Relaxed structures from a DFT study of Mo(CH2CHCH2)4 adsorbed on Mo(110) precovered with 2.9 CH2CHCH2 per nm²

They can include metastable forms and reference structures, such as a clean host or a free molecule. Learned potentials proposed many of the starting structures, and made any amorphous part.

A slab (C27H45Mo101), relaxed in rev-vdW-DF2 with the first 50 atoms held:
173
Lattice="13.6343 0 0 -4.5448 12.8545 0 0 0 30" pbc="T T F"
Mo 0 0 6
Mo 2.727 0 6
Mo 5.454 0 6
Mo 8.181 0 6
Mo 10.907 0 6
Mo -0.909 2.571 6
Mo 1.818 2.571 6
Mo 4.545 2.571 6
Mo 7.272 2.571 6
Mo 9.998 2.571 6
Mo -1.818 5.142 6
Mo 0.909 5.142 6
Mo 3.636 5.142 6
Mo 6.363 5.142 6
Mo 9.089 5.142 6
Mo -2.727 7.713 6
Mo 0 7.713 6
Mo 2.727 7.713 6
Mo 5.454 7.713 6
Mo 8.181 7.713 6
Mo -3.636 10.284 6
Mo -0.909 10.284 6
Mo 1.818 10.284 6
Mo 4.545 10.284 6
Mo 7.272 10.284 6
Mo 0.909 1.286 8.226
Mo 3.636 1.286 8.226
Mo 6.363 1.286 8.226
Mo 9.089 1.286 8.226
Mo 11.816 1.286 8.226
Mo 0 3.856 8.226
Mo 2.727 3.856 8.226
Mo 5.454 3.856 8.226
Mo 8.181 3.856 8.226
Mo 10.907 3.856 8.226
Mo -0.909 6.427 8.226
Mo 1.818 6.427 8.226
Mo 4.545 6.427 8.226
Mo 7.272 6.427 8.226
Mo 9.999 6.427 8.226
Mo -1.818 8.998 8.226
Mo 0.909 8.998 8.226
Mo 3.636 8.998 8.226
Mo 6.363 8.998 8.226
Mo 9.089 8.998 8.226
Mo -2.727 11.569 8.226
Mo 0 11.569 8.226
Mo 2.727 11.569 8.226
Mo 5.454 11.569 8.226
Mo 8.181 11.569 8.226
Mo 5.446 0.007 10.444
Mo 7.293 2.546 10.441
Mo 1.826 2.58 10.448
Mo 4.543 2.589 10.444
Mo -2.719 7.7 10.425
Mo 5.441 7.721 10.431
Mo 1.813 10.287 10.449
Mo 9.995 10.274 10.447
Mo 9.072 12.851 10.429
Mo 2.709 0.02 10.478
Mo 10.903 0.023 10.479
Mo -0.902 2.561 10.484
Mo 10.003 2.559 10.457
Mo 0.915 5.143 10.464
Mo 3.624 5.14 10.46
Mo 6.36 5.147 10.461
Mo 9.092 5.125 10.453
Mo -1.823 5.153 10.456
Mo 0.003 7.708 10.464
Mo 2.743 7.703 10.476
Mo 8.18 7.714 10.472
Mo -0.909 10.291 10.453
Mo 4.55 10.276 10.475
Mo 7.269 10.295 10.453
Mo 3.641 12.853 10.452
Mo 3.654 1.219 12.624
Mo 6.31 1.298 12.566
Mo 2.758 3.819 12.632
Mo 5.497 3.828 12.561
Mo 0.037 3.888 12.596
Mo 8.202 3.881 12.623
Mo 10.994 3.856 12.597
Mo -0.894 6.418 12.623
Mo 7.262 6.444 12.575
Mo 1.775 6.512 12.646
Mo -1.826 9.022 12.592
Mo 0.926 9.01 12.608
Mo 3.607 9.041 12.62
Mo 9.165 9.002 12.58
Mo 5.418 11.546 12.586
Mo 8.188 11.525 12.608
Mo -2.739 11.638 12.598
Mo 2.736 11.616 12.616
Mo 11.792 1.3 12.688
Mo 4.545 6.389 12.713
Mo 9.979 6.435 12.715
Mo 6.398 8.989 12.707
Mo -0.014 11.531 12.688
Mo 0.838 1.284 12.775
Mo 9.091 1.322 12.791
C 7.494 0.497 14.392
C 4.387 4.726 14.412
C 8.512 5.567 14.399
C 7.883 9.823 14.384
C -1.249 12.26 14.434
C 0.98 2.987 14.492
C 10.998 5.413 14.501
C -0.295 9.882 14.463
C 5.407 9.972 14.543
C 3.252 6.928 14.559
H -1.28 9.37 14.63
H 6.473 0.906 14.673
C 13.125 1.011 14.666
H 0.061 3.637 14.705
H 3.442 4.191 14.701
H 10.94 4.286 14.669
H 8.396 4.455 14.651
H 2.253 6.415 14.742
H 7.983 10.926 14.653
H 5.496 11.081 14.712
H -2.31 11.957 14.679
H 3.002 12.268 14.718
H 12.311 1.758 14.828
H 5.241 4.118 14.805
H 7.634 6.1 14.837
H 0.519 9.193 14.799
C 6.622 9.232 14.848
H 8.773 9.293 14.805
H 3.422 0.431 14.856
C 8.523 1.382 14.941
C 0.8 1.596 14.917
C 4.42 6.121 14.863
C 9.787 6.136 14.858
C 9.905 1.033 15.006
H 1.84 3.458 14.988
H -1.705 5.782 14.972
H 3.224 7.917 15.035
H 4.489 9.626 15.042
C -0.25 11.301 15.018
H 0.766 11.728 15.043
H 12.938 0.071 15.196
H 10.202 0.015 15.274
H 8.168 2.314 15.388
H -2.816 9.848 15.416
H 10.528 1.788 15.489
H 1.482 1.152 15.646
H 5.186 6.468 15.56
H 9.807 6.959 15.577
H 6.625 8.4 15.556
H 2.125 9.959 15.609
H -1.224 7.745 16.009
C -2.651 10.082 16.476
H 1.416 7.86 16.681
C 1.849 9.973 16.674
H 1.949 12.118 16.745
H -3.305 10.884 16.839
C -1.347 8.085 17.044
Mo -0.406 10.215 16.968
C 1.389 8.776 17.277
C 1.714 11.216 17.314
H 2.754 0.002 17.412
C -2.32 9.041 17.385
H -1.016 7.372 17.8
H 4.516 0.026 17.942
C -0.958 12.318 17.873
H 1.491 8.618 18.352
H -2.661 9.08 18.422
H 1.875 11.319 18.386
C -1.274 11.283 18.774
H -2.334 11.066 18.927
C -0.311 10.363 19.262
H 0.665 10.693 19.619
H -0.698 9.492 19.801

A slab (C27H45Mo101), relaxed in rev-vdW-DF2 with the first 50 atoms held:
173
Lattice="13.6343 0 0 -4.5448 12.8545 0 0 0 30" pbc="T T F"
Mo 0 0 6
Mo 2.727 0 6
Mo 5.454 0 6
Mo 8.181 0 6
Mo 10.907 0 6
Mo -0.909 2.571 6
Mo 1.818 2.571 6
Mo 4.545 2.571 6
Mo 7.272 2.571 6
Mo 9.998 2.571 6
Mo -1.818 5.142 6
Mo 0.909 5.142 6
Mo 3.636 5.142 6
Mo 6.363 5.142 6
Mo 9.089 5.142 6
Mo -2.727 7.713 6
Mo 0 7.713 6
Mo 2.727 7.713 6
Mo 5.454 7.713 6
Mo 8.181 7.713 6
Mo -3.636 10.284 6
Mo -0.909 10.284 6
Mo 1.818 10.284 6
Mo 4.545 10.284 6
Mo 7.272 10.284 6
Mo 0.909 1.286 8.226
Mo 3.636 1.286 8.226
Mo 6.363 1.286 8.226
Mo 9.089 1.286 8.226
Mo 11.816 1.286 8.226
Mo 0 3.856 8.226
Mo 2.727 3.856 8.226
Mo 5.454 3.856 8.226
Mo 8.181 3.856 8.226
Mo 10.907 3.856 8.226
Mo -0.909 6.427 8.226
Mo 1.818 6.427 8.226
Mo 4.545 6.427 8.226
Mo 7.272 6.427 8.226
Mo 9.999 6.427 8.226
Mo -1.818 8.998 8.226
Mo 0.909 8.998 8.226
Mo 3.636 8.998 8.226
Mo 6.363 8.998 8.226
Mo 9.089 8.998 8.226
Mo -2.727 11.569 8.226
Mo 0 11.569 8.226
Mo 2.727 11.569 8.226
Mo 5.454 11.569 8.226
Mo 8.181 11.569 8.226
Mo 13.626 0.001 10.422
Mo 1.833 2.583 10.443
Mo 9.086 5.128 10.445
Mo 5.444 7.702 10.41
Mo 10.903 7.716 10.441
Mo 1.799 10.28 10.434
Mo 3.65 12.832 10.449
Mo 2.717 0.023 10.483
Mo 5.452 0.007 10.453
Mo 10.903 0.024 10.472
Mo 7.301 2.547 10.464
Mo -0.894 2.571 10.47
Mo 4.551 2.577 10.456
Mo 10.01 2.575 10.454
Mo 0.912 5.15 10.457
Mo 3.624 5.135 10.457
Mo 6.371 5.136 10.471
Mo 11.802 5.163 10.463
Mo -0.003 7.707 10.457
Mo 2.739 7.705 10.469
Mo 8.189 7.702 10.466
Mo -0.914 10.296 10.453
Mo 4.545 10.289 10.459
Mo 7.255 10.296 10.469
Mo 9.982 10.284 10.453
Mo 6.322 8.929 12.519
Mo 3.663 1.235 12.644
Mo 6.33 1.302 12.611
Mo 11.835 1.333 12.608
Mo 2.759 3.84 12.623
Mo 5.509 3.813 12.583
Mo 0.033 3.9 12.595
Mo 10.996 3.864 12.59
Mo -0.901 6.411 12.636
Mo 7.286 6.447 12.593
Mo 1.759 6.517 12.641
Mo -1.83 9.036 12.588
Mo 0.882 9.001 12.594
Mo 3.564 8.978 12.58
Mo 2.765 11.538 12.566
Mo -2.713 11.646 12.585
Mo 0.886 1.316 12.75
Mo 9.062 1.29 12.716
Mo 8.198 3.829 12.659
Mo 4.567 6.371 12.698
Mo 9.973 6.473 12.71
Mo 9.123 9.079 12.661
Mo 0.009 11.541 12.708
Mo 8.144 11.516 12.655
Mo 5.492 11.528 12.79
C 4.331 4.767 14.402
C 7.827 0.952 14.48
C 0.9 2.995 14.512
C 11.065 5.547 14.487
C 8.576 5.807 14.507
C 3.319 7.039 14.493
C -0.29 9.863 14.477
C 5.82 10.036 14.51
C -1.245 12.236 14.463
C 3.954 12.476 14.497
C 13.067 0.976 14.575
H 6.16 8.942 14.561
H -1.287 9.376 14.644
C 8.329 10.435 14.584
H 3.16 11.672 14.626
H 6.713 0.976 14.706
H 12.157 1.665 14.682
C 8.575 2.173 14.748
H -0.028 3.654 14.668
H 3.355 4.281 14.683
H 10.993 4.441 14.719
H 2.288 6.601 14.712
C 6.939 10.954 14.712
H -2.298 11.911 14.702
H 5.154 4.125 14.807
H 8.44 4.753 14.824
C 4.435 6.166 14.84
H 0.509 9.162 14.825
H 8.394 9.326 14.776
H 3.413 0.404 14.893
C 0.683 1.617 14.925
H -1.599 5.918 14.89
H 7.74 6.418 14.916
C 9.901 6.354 14.851
H 3.362 8.048 14.943
H 7.912 3.011 15.011
H 1.742 3.463 15.04
C -0.227 11.283 15.023
H 0.793 11.716 14.975
H 12.904 0.041 15.111
H 4.964 10.114 15.193
H 9.053 10.933 15.238
H 9.471 2.128 15.381
H 6.792 11.77 15.431
H 4.628 12.308 15.353
H 5.209 6.476 15.546
H 10.002 7.219 15.511
H 2.199 9.939 15.524
H -2.732 9.765 15.603
H 1.346 1.157 15.663
H -1.071 7.732 16.157
C -2.506 10.048 16.639
C 1.982 10.003 16.601
H 2.051 12.153 16.578
H 1.588 7.887 16.726
Mo -0.25 10.238 17.001
H -3.151 10.849 17.015
C -1.144 8.092 17.19
C 1.862 11.271 17.196
C 1.576 8.829 17.28
H 2.894 0.021 17.42
C -2.109 9.041 17.561
H 4.68 0.087 17.858
H -0.757 7.402 17.942
C -0.789 12.367 17.858
H 2.086 11.42 18.251
H 1.733 8.723 18.354
H -2.392 9.108 18.615
C -1.042 11.36 18.809
H -2.088 11.131 19.024
C -0.039 10.473 19.279
H 0.948 10.831 19.573
H -0.383 9.617 19.869

A slab (C27H45Mo101), relaxed in rev-vdW-DF2 with the first 50 atoms held:
173
Lattice="13.6343 0 0 -4.5448 12.8545 0 0 0 30" pbc="T T F"
Mo 0 0 6
Mo 2.727 0 6
Mo 5.454 0 6
Mo 8.181 0 6
Mo 10.907 0 6
Mo -0.909 2.571 6
Mo 1.818 2.571 6
Mo 4.545 2.571 6
Mo 7.272 2.571 6
Mo 9.998 2.571 6
Mo -1.818 5.142 6
Mo 0.909 5.142 6
Mo 3.636 5.142 6
Mo 6.363 5.142 6
Mo 9.089 5.142 6
Mo -2.727 7.713 6
Mo 0 7.713 6
Mo 2.727 7.713 6
Mo 5.454 7.713 6
Mo 8.181 7.713 6
Mo -3.636 10.284 6
Mo -0.909 10.284 6
Mo 1.818 10.284 6
Mo 4.545 10.284 6
Mo 7.272 10.284 6
Mo 0.909 1.286 8.226
Mo 3.636 1.286 8.226
Mo 6.363 1.286 8.226
Mo 9.089 1.286 8.226
Mo 11.816 1.286 8.226
Mo 0 3.856 8.226
Mo 2.727 3.856 8.226
Mo 5.454 3.856 8.226
Mo 8.181 3.856 8.226
Mo 10.907 3.856 8.226
Mo -0.909 6.427 8.226
Mo 1.818 6.427 8.226
Mo 4.545 6.427 8.226
Mo 7.272 6.427 8.226
Mo 9.999 6.427 8.226
Mo -1.818 8.998 8.226
Mo 0.909 8.998 8.226
Mo 3.636 8.998 8.226
Mo 6.363 8.998 8.226
Mo 9.089 8.998 8.226
Mo -2.727 11.569 8.226
Mo 0 11.569 8.226
Mo 2.727 11.569 8.226
Mo 5.454 11.569 8.226
Mo 8.181 11.569 8.226
Mo -0.002 0.009 10.412
Mo 1.815 2.588 10.446
Mo 10.002 2.574 10.447
Mo 3.622 5.141 10.424
Mo 9.08 5.135 10.438
Mo 0.904 5.159 10.443
Mo 5.441 7.711 10.422
Mo 10.903 7.712 10.441
Mo 1.806 10.279 10.442
Mo 2.732 0.007 10.477
Mo 10.897 0.022 10.473
Mo 7.288 2.549 10.47
Mo 4.55 2.566 10.467
Mo 12.724 2.567 10.45
Mo 6.363 5.134 10.474
Mo 11.805 5.159 10.459
Mo 0.001 7.704 10.458
Mo 2.739 7.709 10.474
Mo 8.188 7.707 10.465
Mo -0.905 10.289 10.461
Mo 4.545 10.297 10.463
Mo 7.253 10.3 10.463
Mo 9.989 10.284 10.455
Mo 0.919 12.846 10.466
Mo 3.647 12.835 10.46
Mo 6.338 8.966 12.53
Mo 3.683 1.294 12.608
Mo 6.325 1.322 12.626
Mo 11.843 1.335 12.587
Mo 2.663 3.835 12.571
Mo -0.048 3.864 12.594
Mo 5.498 3.871 12.615
Mo 10.928 3.897 12.567
Mo -0.899 6.374 12.623
Mo 1.78 6.468 12.643
Mo 7.294 6.469 12.586
Mo -1.828 9.001 12.586
Mo 0.851 8.988 12.605
Mo 3.557 8.976 12.589
Mo 2.767 11.533 12.576
Mo -2.705 11.619 12.604
Mo 8.166 11.553 12.634
Mo 0.929 1.284 12.692
Mo 9.065 1.296 12.724
Mo 8.18 3.835 12.652
Mo 4.576 6.364 12.704
Mo 9.957 6.479 12.726
Mo 9.127 9.084 12.662
Mo -0.04 11.561 12.727
Mo 5.519 11.549 12.805
C 2.319 2.238 14.396
C 7.835 0.969 14.491
C -0.155 2.257 14.465
C 11.035 5.504 14.498
C 8.552 5.836 14.527
C 3.389 7.159 14.471
C -0.31 9.542 14.547
C 5.928 10.133 14.547
C 3.962 12.495 14.508
H 2.263 3.359 14.595
H 6.293 9.049 14.586
C 8.428 10.553 14.586
H 3.171 11.689 14.641
C -1.38 11.833 14.599
H 6.719 0.988 14.707
H -0.129 3.38 14.666
H 10.934 4.396 14.709
C 4.688 5.018 14.672
H -1.317 9.059 14.672
C 7.042 11.063 14.737
C 1.082 1.577 14.833
C 8.579 2.192 14.755
H 8.379 4.785 14.831
H 2.413 6.672 14.776
H 3.371 8.224 14.798
H 8.511 9.447 14.795
H -2.38 11.354 14.768
H 3.24 1.848 14.882
H 12.55 1.845 14.912
H -1.62 5.845 14.901
C 9.894 6.334 14.872
C 4.612 6.461 14.864
H 7.742 6.473 14.944
H 7.918 3.031 15.015
H 3.796 4.469 15
H 0.451 8.835 14.955
H 0.709 11.445 14.98
H 5.61 4.562 15.075
C -0.286 10.95 15.065
H -1.373 12.791 15.123
H 5.08 10.195 15.242
H 9.162 11.081 15.208
H 9.478 2.152 15.384
H 5.388 7.001 15.41
H 6.904 11.896 15.437
H 4.642 12.332 15.361
H 10.021 7.194 15.533
H 2.191 9.801 15.505
H 1.099 0.758 15.556
H -2.705 9.304 15.76
H -0.884 7.372 16.298
H 1.935 12.008 16.545
C 2.023 9.858 16.59
H 1.79 7.721 16.769
C -2.461 9.608 16.784
Mo -0.197 9.942 17.067
H -3.143 10.37 17.175
C 1.838 11.122 17.178
C -0.953 7.749 17.324
C 1.73 8.671 17.304
H -1.752 12.492 17.515
C -1.967 8.643 17.703
C -0.844 12.043 17.924
H 0.04 12.678 17.887
H -0.503 7.103 18.079
H 2.096 11.298 18.222
H 1.939 8.599 18.372
H -2.217 8.711 18.764
C -0.997 11.033 18.892
H -2.019 10.741 19.146
C 0.075 10.216 19.333
H 1.048 10.637 19.588
H -0.194 9.346 19.941

A slab (C27H45Mo101), relaxed in rev-vdW-DF2 with the first 50 atoms held:
173
Lattice="13.6343 0 0 -4.5448 12.8545 0 0 0 30" pbc="T T F"
Mo 0 0 6
Mo 2.727 0 6
Mo 5.454 0 6
Mo 8.181 0 6
Mo 10.907 0 6
Mo -0.909 2.571 6
Mo 1.818 2.571 6
Mo 4.545 2.571 6
Mo 7.272 2.571 6
Mo 9.998 2.571 6
Mo -1.818 5.142 6
Mo 0.909 5.142 6
Mo 3.636 5.142 6
Mo 6.363 5.142 6
Mo 9.089 5.142 6
Mo -2.727 7.713 6
Mo 0 7.713 6
Mo 2.727 7.713 6
Mo 5.454 7.713 6
Mo 8.181 7.713 6
Mo -3.636 10.284 6
Mo -0.909 10.284 6
Mo 1.818 10.284 6
Mo 4.545 10.284 6
Mo 7.272 10.284 6
Mo 0.909 1.286 8.226
Mo 3.636 1.286 8.226
Mo 6.363 1.286 8.226
Mo 9.089 1.286 8.226
Mo 11.816 1.286 8.226
Mo 0 3.856 8.226
Mo 2.727 3.856 8.226
Mo 5.454 3.856 8.226
Mo 8.181 3.856 8.226
Mo 10.907 3.856 8.226
Mo -0.909 6.427 8.226
Mo 1.818 6.427 8.226
Mo 4.545 6.427 8.226
Mo 7.272 6.427 8.226
Mo 9.999 6.427 8.226
Mo -1.818 8.998 8.226
Mo 0.909 8.998 8.226
Mo 3.636 8.998 8.226
Mo 6.363 8.998 8.226
Mo 9.089 8.998 8.226
Mo -2.727 11.569 8.226
Mo 0 11.569 8.226
Mo 2.727 11.569 8.226
Mo 5.454 11.569 8.226
Mo 8.181 11.569 8.226
Mo 13.63 0.001 10.432
Mo -0.906 2.564 10.441
Mo 7.256 2.565 10.447
Mo 9.994 2.584 10.428
Mo -2.717 7.709 10.408
Mo 2.739 7.728 10.438
Mo -0.892 10.28 10.418
Mo 7.251 10.294 10.398
Mo -1.817 12.832 10.45
Mo 8.15 0.004 10.466
Mo 10.898 0.003 10.468
Mo 1.832 2.56 10.461
Mo 4.535 2.57 10.498
Mo -1.817 5.149 10.453
Mo 0.934 5.129 10.468
Mo 3.636 5.127 10.458
Mo 6.364 5.158 10.456
Mo 9.061 5.16 10.463
Mo -0.011 7.73 10.456
Mo 5.461 7.703 10.491
Mo 8.175 7.739 10.46
Mo -3.62 10.263 10.468
Mo 1.822 10.274 10.475
Mo 4.551 10.31 10.461
Mo 0.908 12.851 10.451
Mo 1.807 6.456 12.545
Mo 9.114 9.006 12.543
Mo 8.152 11.585 12.544
Mo 3.647 1.313 12.647
Mo 9.095 1.312 12.582
Mo 11.781 1.363 12.605
Mo 8.185 3.844 12.55
Mo 0.018 3.9 12.631
Mo 5.449 3.891 12.56
Mo 10.885 3.897 12.605
Mo -0.901 6.401 12.616
Mo 4.554 6.404 12.567
Mo 9.97 6.42 12.608
Mo 0.914 8.984 12.587
Mo 6.37 8.992 12.616
Mo -2.679 11.547 12.561
Mo 2.708 11.558 12.624
Mo 0.783 1.192 12.684
Mo -1.816 8.976 12.715
Mo 3.692 8.969 12.717
Mo -0.064 11.53 12.722
Mo 5.461 11.637 12.669
Mo 6.311 1.287 12.809
Mo 2.64 3.853 12.859
Mo 7.35 6.421 12.876
C -4.056 12.375 14.273
H 8.675 11.682 14.449
C 4.454 12.85 14.447
H 9.318 1.1 14.526
C 2.948 12.811 14.51
H 11.663 0.771 14.648
C 3.437 2.194 14.648
C 5.905 2.634 14.576
H 5.52 3.705 14.629
H 8.256 3.989 14.621
C -0.307 4.869 14.588
C 7.871 5.06 14.61
C 2.173 5.268 14.591
C 10.348 5.495 14.572
H 1.798 6.345 14.613
C 4.12 7.754 14.557
C 6.607 8.119 14.635
C -0.327 9.729 14.593
C 4.82 1.681 14.739
C 1.062 4.335 14.749
H 4.44 6.673 14.674
C 5.241 8.667 14.721
H 0.631 9.135 14.709
H 2.633 11.733 14.72
H -3.184 11.827 14.726
H 10.435 4.399 14.791
H -0.357 5.971 14.799
C 8.976 6.005 14.752
C 0.208 0.829 14.882
H 3.404 3.269 14.93
H 6.6 7.035 14.896
C -1.531 8.956 14.903
C -0.176 11.159 14.895
H 6.151 11.576 15.003
H 2.713 1.634 15.249
H 6.766 2.574 15.25
H -1.062 4.352 15.191
H 11.1 6.038 15.154
H 3.234 7.915 15.184
H 7.366 8.636 15.236
H 2.998 5.221 15.311
H -1.353 7.958 15.32
H 5.093 9.554 15.337
H 7.053 0.497 15.363
H 4.971 0.811 15.384
C 12.478 1.159 15.357
H 1.179 3.494 15.44
H 7.062 5.094 15.351
H 8.856 6.85 15.438
H 0.771 11.42 15.384
H -1.028 11.6 15.434
H 0.994 1.243 15.527
H 12.369 2.245 15.48
H -2.308 9.494 15.465
C 5.269 12.116 15.471
H 9.938 2.574 15.572
H 8.033 10.646 15.79
H 4.649 11.354 15.975
C 9.848 2.052 16.527
C 8.02 11.249 16.699
H 8.823 1.774 16.802
Mo 11.172 0.226 16.902
H 9.008 11.59 17.033
H 11.637 3.002 17.371
H 6.195 10.292 17.436
C 10.788 2.334 17.544
C 7.005 10.997 17.644
C 10.724 1.527 18.702
C 6.965 11.859 18.767
H 9.742 1.201 19.068
H 7.912 12.206 19.198
H 11.482 1.626 19.48
H 6.149 11.778 19.488

A slab (C27H45Mo101), relaxed in rev-vdW-DF2 with the first 50 atoms held:
173
Lattice="13.6343 0 0 -4.5448 12.8545 0 0 0 30" pbc="T T F"
Mo 0 0 6
Mo 2.727 0 6
Mo 5.454 0 6
Mo 8.181 0 6
Mo 10.907 0 6
Mo -0.909 2.571 6
Mo 1.818 2.571 6
Mo 4.545 2.571 6
Mo 7.272 2.571 6
Mo 9.998 2.571 6
Mo -1.818 5.142 6
Mo 0.909 5.142 6
Mo 3.636 5.142 6
Mo 6.363 5.142 6
Mo 9.089 5.142 6
Mo -2.727 7.713 6
Mo 0 7.713 6
Mo 2.727 7.713 6
Mo 5.454 7.713 6
Mo 8.181 7.713 6
Mo -3.636 10.284 6
Mo -0.909 10.284 6
Mo 1.818 10.284 6
Mo 4.545 10.284 6
Mo 7.272 10.284 6
Mo 0.909 1.286 8.226
Mo 3.636 1.286 8.226
Mo 6.363 1.286 8.226
Mo 9.089 1.286 8.226
Mo 11.816 1.286 8.226
Mo 0 3.856 8.226
Mo 2.727 3.856 8.226
Mo 5.454 3.856 8.226
Mo 8.181 3.856 8.226
Mo 10.907 3.856 8.226
Mo -0.909 6.427 8.226
Mo 1.818 6.427 8.226
Mo 4.545 6.427 8.226
Mo 7.272 6.427 8.226
Mo 9.999 6.427 8.226
Mo -1.818 8.998 8.226
Mo 0.909 8.998 8.226
Mo 3.636 8.998 8.226
Mo 6.363 8.998 8.226
Mo 9.089 8.998 8.226
Mo -2.727 11.569 8.226
Mo 0 11.569 8.226
Mo 2.727 11.569 8.226
Mo 5.454 11.569 8.226
Mo 8.181 11.569 8.226
Mo 7.291 2.57 10.449
Mo 12.727 2.562 10.448
Mo -1.797 5.141 10.45
Mo 3.636 5.13 10.446
Mo 2.748 7.71 10.45
Mo 8.181 7.703 10.448
Mo -0.908 10.275 10.448
Mo 3.637 12.846 10.448
Mo 1.802 2.569 10.464
Mo 4.557 2.567 10.459
Mo 10.019 2.569 10.455
Mo 0.929 5.14 10.456
Mo 6.347 5.141 10.464
Mo 9.101 5.139 10.458
Mo 0.012 7.71 10.46
Mo 5.474 7.711 10.455
Mo 10.892 7.712 10.464
Mo -3.616 10.281 10.457
Mo 1.802 10.283 10.464
Mo 4.557 10.281 10.46
Mo 7.292 10.282 10.452
Mo -4.533 12.851 10.46
Mo -1.797 12.852 10.451
Mo 0.929 12.852 10.457
Mo 6.348 12.853 10.465
Mo 11.868 1.209 12.611
Mo 0.929 1.284 12.619
Mo 3.635 1.274 12.582
Mo 6.346 1.261 12.634
Mo 2.779 3.777 12.61
Mo 8.179 3.849 12.579
Mo 10.892 3.833 12.632
Mo 5.474 3.854 12.619
Mo 7.325 6.349 12.612
Mo -0.91 6.417 12.581
Mo 1.802 6.401 12.633
Mo 10.018 6.428 12.618
Mo -1.764 8.92 12.611
Mo 0.928 8.998 12.619
Mo 3.629 8.988 12.579
Mo 6.344 8.971 12.635
Mo -2.743 11.543 12.634
Mo 2.779 11.493 12.613
Mo 5.472 11.569 12.622
Mo 8.178 11.559 12.584
Mo 9.079 1.299 12.709
Mo -0.009 3.865 12.715
Mo 4.535 6.432 12.71
Mo 9.079 9.008 12.717
Mo -0.008 11.578 12.72
C 4.895 0.401 14.39
C 9.441 2.982 14.382
C 0.35 5.541 14.388
C 4.883 8.097 14.362
C 9.443 10.682 14.387
C 10.398 0.683 14.483
C 1.306 3.239 14.497
C 5.845 5.805 14.494
C 10.4 8.379 14.494
C 1.313 10.957 14.502
H 5.912 0.887 14.64
H 10.458 3.465 14.636
H 1.366 6.025 14.64
H 5.898 8.586 14.626
H -3.174 11.166 14.639
H 11.449 1.099 14.667
H 2.357 3.657 14.672
H 6.893 6.229 14.672
H -2.183 8.797 14.669
H 2.363 11.378 14.673
H 4.101 1.055 14.829
C 9.325 1.595 14.847
H 8.648 3.636 14.825
H -0.444 6.196 14.826
C 4.768 6.718 14.847
H 4.086 8.749 14.801
H 8.651 11.337 14.828
C 0.233 4.155 14.856
C 9.328 9.296 14.855
C 0.238 11.87 14.861
H 1.252 2.24 14.969
H 5.795 4.807 14.971
H 10.346 7.38 14.968
H 1.265 9.958 14.977
H 5.803 12.541 14.959
H 8.556 1.318 15.571
H -0.541 3.876 15.575
H 4 6.451 15.576
H 8.555 9.012 15.573
H -0.535 11.591 15.58
H 6.413 10.805 16.184
H 4.565 10.476 16.283
H 6.579 8.648 17.023
H 7.98 10.794 17.122
C 6.929 11.099 17.102
C 4.15 10.115 17.227
H 4.484 12.547 17.326
H 3.112 10.426 17.392
C 5.879 8.448 17.833
C 4.543 8.875 17.783
C 6.605 12.291 17.793
C 5.286 12.699 18.046
H 7.391 12.815 18.34
H 6.104 7.556 18.421
H 3.826 8.311 18.383
H 9.683 0.683 18.729
Mo 5.656 10.531 18.952
H 8.338 9.08 19.067
H 8.398 11.46 19.377
H 3.021 11.951 19.554
H 2.989 9.553 19.666
C 7.635 9.513 19.782
C 7.688 10.9 19.988
C 3.812 11.463 20.126
C 3.78 10.062 20.219
H 4.795 8.218 20.627
H 7.282 8.829 20.551
C 6.708 11.603 20.727
H 6.75 12.696 20.687
C 4.847 9.304 20.754
H 4.271 12.08 20.895
H 5.354 9.613 21.669
H 6.328 11.214 21.672
